crystal & symmetry & theory & volumetric mass density [g/cm^3] & decomposition energy (negative if stable) [meV atom⁻¹] \\
\hline
monoclinic Fe2O(SO4)2 & C2/m, No. 12 & r2SCAN+U & 3.29 & 49 \\